{"compound": "La2Bi2O7", "space_group": "Fd-3m", "method": "DFT (r2SCAN)", "width of the clear window above the lowest plasmon [eV]": 1.41, "width of the hyperbolic range of photon energy [eV]": 0.00, "chroma C*": 13, "lightness L*": 52, "redness a*": -12, "yellowness b*": 5}
{"compound": "Y4P3S", "space_group": "R-3m", "method": "r2SCAN+rVV10", "width of the clear window above the lowest plasmon [eV]": 0.37, "width of the hyperbolic range of photon energy [eV]": 0.00, "chroma C*": 7, "lightness L*": 60, "redness a*": -1, "yellowness b*": -6}
{"compound": "ZnAl5O8", "space_group": "F-43m, #216", "method": "DFT (r2SCAN)", "width of the clear window above the lowest plasmon [eV]": 5.74, "width of the hyperbolic range of photon energy [eV]": 0.00, "chroma C*": 27, "lightness L*": 11, "redness a*": 21, "yellowness b*": -18}
{"compound": "rock-salt HfN", "space_group": "Fm-3m, #225", "method": "DFT (r2SCAN)", "width of the clear window above the lowest plasmon [eV]": 0.13, "width of the hyperbolic range of photon energy [eV]": 0.00, "chroma C*": 5, "lightness L*": 97, "redness a*": -1, "yellowness b*": 5}
{"compound": "Y3GaN", "space_group": "Pm-3m, #221", "method": "DFT (r2SCAN)", "width of the clear window above the lowest plasmon [eV]": 0.34, "width of the hyperbolic range of photon energy [eV]": 0.00, "chroma C*": 5, "lightness L*": 78, "redness a*": 5, "yellowness b*": 2}
{"compound": "TiOF", "space_group": "P4/mmm, #123", "method": "DFT (r2SCAN)", "width of the clear window above the lowest plasmon [eV]": 1.91, "width of the hyperbolic range of photon energy [eV]": 0.75, "chroma C*": 27, "lightness L*": 75, "redness a*": 3, "yellowness b*": 27}
{"compound": "Sr3Ge2N2", "space_group": "P21/m, #11", "method": "DFT (r2SCAN)", "width of the clear window above the lowest plasmon [eV]": 0.39, "width of the hyperbolic range of photon energy [eV]": 0.80, "chroma C*": 7, "lightness L*": 63, "redness a*": -7, "yellowness b*": -1}
{"compound": "NaBaB12", "space_group": "Fm-3m, #225", "method": "DFT (r2SCAN)", "width of the clear window above the lowest plasmon [eV]": 0.97, "width of the hyperbolic range of photon energy [eV]": 0.00, "chroma C*": 22, "lightness L*": 45, "redness a*": -4, "yellowness b*": -22}
{"compound": "YB6", "space_group": "Pm-3m, #221", "method": "DFT (r2SCAN)", "width of the clear window above the lowest plasmon [eV]": 0.21, "width of the hyperbolic range of photon energy [eV]": 0.00, "least plasma energy over polarisations [eV]": 5.87, "ratio of the second-greatest to the greatest of the three principal plasma energies": 1, "transmittance of daylight through a film 10 nm thick [%]": 79, "plasmonic quality −ε1/ε2 at 800 nm": 4.51}
{"compound": "MgHf4N5", "space_group": "I4/m, #87", "method": "DFT (r2SCAN)", "width of the clear window above the lowest plasmon [eV]": 0.80, "width of the hyperbolic range of photon energy [eV]": 0.00, "chroma C*": 24, "lightness L*": 89, "redness a*": -5, "yellowness b*": 23}
{"compound": "Y3S4", "space_group": "R3m, #160", "method": "DFT (r2SCAN)", "width of the clear window above the lowest plasmon [eV]": 0.01, "width of the hyperbolic range of photon energy [eV]": 0.79, "chroma C*": 9, "lightness L*": 48, "redness a*": 3, "yellowness b*": -8}
{"compound": "RbV4O10", "space_group": "C2/m, #12", "method": "DFT (r2SCAN)", "width of the clear window above the lowest plasmon [eV]": 0.19, "width of the hyperbolic range of photon energy [eV]": 0.26, "chroma C*": 6, "lightness L*": 46, "redness a*": -2, "yellowness b*": -5}
{"compound": "Sr2NbO4", "space_group": "I4/mmm, #139", "method": "DFT (r2SCAN)", "width of the clear window above the lowest plasmon [eV]": 2.62, "width of the hyperbolic range of photon energy [eV]": 0.58, "chroma C*": 6, "lightness L*": 31, "redness a*": -4, "yellowness b*": -5}
{"compound": "Ti4O3N", "space_group": "Pm-3m", "method": "DFT (r2SCAN)", "width of the clear window above the lowest plasmon [eV]": 0.72, "width of the hyperbolic range of photon energy [eV]": 0.00, "chroma C*": 4, "lightness L*": 92.7, "redness a*": -2, "yellowness b*": 3}
{"compound": "ordered Zr0.75Ti0.25N", "space_group": "R-3m, #166", "method": "DFT (r2SCAN)", "width of the clear window above the lowest plasmon [eV]": 0.00, "width of the hyperbolic range of photon energy [eV]": 0.00, "chroma C*": 17, "lightness L*": 94, "redness a*": -3, "yellowness b*": 17}
{"compound": "Ho3InN", "space_group": "Pm-3m, #221", "method": "DFT (r2SCAN)", "width of the clear window above the lowest plasmon [eV]": 0.38, "width of the hyperbolic range of photon energy [eV]": 0.00, "chroma C*": 6, "lightness L*": 79, "redness a*": -2, "yellowness b*": 6}
{"compound": "MgHf3N4", "space_group": "Pm-3m, #221", "method": "DFT (r2SCAN)", "width of the clear window above the lowest plasmon [eV]": 1.01, "width of the hyperbolic range of photon energy [eV]": 0.00, "chroma C*": 41, "lightness L*": 75, "redness a*": -13, "yellowness b*": 39}
{"compound": "La4HfN5", "space_group": "I4, #79", "method": "DFT (r2SCAN)", "width of the clear window above the lowest plasmon [eV]": 0.63, "width of the hyperbolic range of photon energy [eV]": 0.00, "chroma C*": 4, "lightness L*": 54, "redness a*": -1, "yellowness b*": -3}
{"compound": "La2NF", "space_group": "R-3m, #166", "method": "DFT (r2SCAN)", "width of the clear window above the lowest plasmon [eV]": 0.00, "width of the hyperbolic range of photon energy [eV]": 0.06, "chroma C*": 50, "lightness L*": 82, "redness a*": -9, "yellowness b*": 49}
{"compound": "Ruddlesden-Popper Sr3Mo2O7", "method": "DFT (r2SCAN)", "width of the clear window above the lowest plasmon [eV]": 0.15, "chroma C*": 56, "lightness L*": 63, "redness a*": 19, "yellowness b*": 53, "least plasma energy over polarisations [eV]": 0.57}
{"compound": "Li2Sr3Nb4O13", "space_group": "I4/mmm, #139", "method": "DFT (r2SCAN)", "width of the clear window above the lowest plasmon [eV]": 2.30, "width of the hyperbolic range of photon energy [eV]": 0.36, "chroma C*": 20, "lightness L*": 23, "redness a*": -3, "yellowness b*": -20}
{"compound": "Li4F3", "space_group": "R-3m", "method": "r2SCAN+rVV10", "width of the clear window above the lowest plasmon [eV]": 8.20, "width of the hyperbolic range of photon energy [eV]": 2.70, "chroma C*": 5, "lightness L*": 83, "redness a*": -1, "yellowness b*": 4}
{"compound": "Y3Se3S", "space_group": "I4132", "method": "DFT (r2SCAN)", "width of the clear window above the lowest plasmon [eV]": 0.00, "width of the hyperbolic range of photon energy [eV]": 0.00, "chroma C*": 15, "lightness L*": 47, "redness a*": -4, "yellowness b*": -14}
{"compound": "HgSbAs", "space_group": "R3m, #160", "method": "DFT (r2SCAN)", "width of the clear window above the lowest plasmon [eV]": 0.32, "width of the hyperbolic range of photon energy [eV]": 0.00, "chroma C*": 8, "lightness L*": 75, "redness a*": -2, "yellowness b*": -8}